First-principles data

According to LDA, CaYCuSe3 [Cmcm, no. 63] (remark: doubtful: it includes the strain energy of another functional's geometry) has an E_f of -1.5 eV per atom.

According to GW (G0W0 from r2SCAN), K2NaYI6 [R3, no. 146] has a theoretical min. direct gap of 5.897 eV.

At the ωB97X level, RbKNa2Se2 [P4mm, no. 99] shows a theoretical E_gap of 7.2 eV.

At the PBEsol level, Zr2VCN [C2, no. 5] shows a min. optical phonon freq. at Γ (imag. as negative) of 125.0 cm^-1, an EPC constant λ of 0.327 and an electron mean free path λ (300 K) of 4.483 nm.

According to EDIP (force field), lonsdaleite Si (ε_biax = +0.75% in the (0001) plane) has a min. optical phonon freq. at Γ (imag. as negative) of 186.1 cm^-1.

At the AFQMC level, BiGaO2S [P4mm, no. 99] shows an atomization energy per atom of 4.185 eV per atom.

At the LDA level, LiScAuTl [F-43m, no. 216] shows an E_f of -0.6 eV per atom.

According to PBEsol, Au3Hg2In3Te8 [P-4, no. 81] has a min. optical phonon freq. at Γ (imag. as negative) of 15.01 cm^-1.